First-principles data

Na2Li2NpO5 (Cm, No. 8), Pt on the Na site (PtNa) (site 1 of 2), 1/8 substitution / LDA+U (remark: doubtful: the cells may be in different spin or electronic states, so their differences needn't come from the stated change) / largest spin moment on one atom 1.397 μB
PuWC2 (Pnma) / DFT (PBEsol) (remark: doubtful: differences from other cells or methods may come from unequal k-meshes, smearings or other settings) / largest spin moment on one atom 3.585 μB
CsCaMnCl6 (C2, No. 5) / DFT (r2SCAN) / largest spin moment on one atom 3.761 μB
beta-K2SO4-type barium orthosilicate, Sc on the Ba site (ScBa) (20-fold site), 1/8 substitution / DFT (r2SCAN) (remark: doubtful: two programs disagree under PBEsol) / largest spin moment on one atom 0.537 μB
UNCl (P4/nmm), (100) surface, 15.3 Å film / PBEsol+SOC / largest spin moment on one atom 1.627 μB / largest orbital moment on one atom, in size 2.661 μB
Hf2WTiO8 (Pm), Cl substituting for O (site 6 of 8), 1 in 16 / BEEF-vdW / largest spin moment on one atom 1.811 μB
Rb4IrO4 (C2/m, No. 12) / r2SCAN+rVV10 / largest spin moment on one atom 1.353 μB
MnBi2S4 (P-1, No. 2) / DFT-LDA (remark: not the ground state) / largest spin moment on one atom 4.636 μB
BiCrF6 (R-3) / DFT (r2SCAN) / largest spin moment on one atom 2.845 μB
Ba3VO6 (Cmc21), Cs substituting for Ba (7-fold site), 8.33% Cs / r2SCAN+D3(BJ) / largest spin moment on one atom 0.680 μB
K2RuCl4Br2 (I4/mmm, No. 139), (101) slab, 11.4 Å thick / r2SCAN+D3(BJ)-ATM / largest spin moment on one atom 1.466 μB
trirutile-type nickel tantalate, (001) slab, 4.5 Å thick / hybrid DFT (HSE06) / largest spin moment on one atom 1.762 μB
ScMnF5 (C2/c, No. 15) / DFT-LDA / largest spin moment on one atom 4.860 μB
MnNiS4 (C2/m, No. 12), freestanding sheet, 1L nanosheet / MS-PBEl / largest spin moment on one atom 2.946 μB
Cs4RhO4 (I4/m) / optPBE-vdW (remark: not the ground state) / largest spin moment on one atom 1.558 μB
La3Cr2N6 (I4/mmm, No. 139) / vdW-DF (remark: doubtful) / largest spin moment on one atom 0.933 μB
CrAsTe (P213, No. 198), (001) slab, 12.5 Å thick / DFT (r2SCAN) / largest spin moment on one atom 3.296 μB
HfVO4 (P21/c, No. 14) / hybrid DFT (HSE06) / largest spin moment on one atom 0.848 μB
molybdenum tetrabromide (C2/m, No. 12) / r2SCAN+rVV10 / largest spin moment on one atom 0.823 μB
SrLaAsSe (R3m, No. 160), Bi on the Se site (BiSe), 1/7 substitution / DFT (r2SCAN) / largest spin moment on one atom 0.237 μB
Ti2MnSeS5 (Cm, No. 8) / hybrid DFT (HSE06) / largest spin moment on one atom 3.423 μB
CuMnBiSe3 (P21/m, No. 11), (010) slab, 5.9 Å thick / DFT (PBEsol) (remark: not the ground state) / largest spin moment on one atom 3.542 μB
Ba2CuP2O8 (C2/m) / DFT (PBEsol) (remark: not the ground state) / largest spin moment on one atom 0.622 μB
ScMnRh6 (Pmmm) / hybrid DFT (HSE06) / largest spin moment on one atom 4.252 μB